First-principles data

Compound & System & Method & Remark & Result \\
\hline
Co(cyclo[CCHCHCHCH]) adsorbed on Si-terminated CoSi2(111) & - & RPBE//rev-vdW-DF2 & the same calculation in rev-vdW-DF2 missed its lab check & formation energy (against Co(s), CH4(g) and H2(g)) 6.20 eV \\
interstitial chlorine in amorphous InGaZnO$_4$ quenched at 270 K/ps & at a site where it rests at charge -1 as a chloride ion, with Cl bonded to Zn at 2.38 Å, Zn at 2.41 Å, In at 2.67 Å, Fermi level at the conduction band minimum, against ½Cl2 & HSE06 (relaxed in HSE06) & a learned potential made the glass; not checked against measurements; one site in one model; includes a lasting rearrangement of the glass & formation energy (charge -1) -0.90 eV \\